Calculated properties

r²SCAN+rVV10 with HSE06 band edges predicts that P on S's site in ZrS2 (space group R-3m) (site 6c at 0 0 0.38) has a transition level ε(0/+1) measured from the VBM of 0.37 eV, a transition level ε(0/+1) measured down from the CBM of 1.27 eV, a transition level ε(-1/0) measured from the VBM of 0.61 eV and a transition level ε(-1/0) measured down from the CBM of 1.02 eV. DD-RSH-CAM predicts that a V_Cl center in C₁₆H₁₃ClO₂S (space group P-1, triclinic) has a transition level ε(-1/0) measured from the VBM of 4.09 eV and a transition level ε(-1/0) measured down from the CBM of 0.62 eV. r²SCAN with HSE06 band edges gives interstitial Cu in Rb3PdH5 (space group P4/mbm) a transition level ε(+2/+3) measured from the VBM of 0.31 eV, a transition level ε(+2/+3) measured down from the CBM of 3.49 eV, a transition level ε(+1/+2) measured from the VBM of 0.51 eV, a transition level ε(+1/+2) measured down from the CBM of 3.30 eV, a transition level ε(0/+1) measured from the VBM of 2.79 eV and a transition level ε(0/+1) measured down from the CBM of 1.01 eV. r²SCAN with HSE06 band edges gives a Pb_Zr center in monoclinic O₂Zr (space group P2₁/c, monoclinic) (remark: further charges may be stable) a transition level ε(-2/0) measured from the VBM of 3.03 eV and a transition level ε(-2/0) measured down from the CBM of 2.18 eV.